Computed values

1. Hf$_{4}$O (space group Fdd2, No. 43), (010) face, 13.9 Å film: HSE work function 3.4 eV
2. BaLaBi (space group I4/mmm, No. 139), (100) face, 7.4 Å film: HSE work function 2.5 eV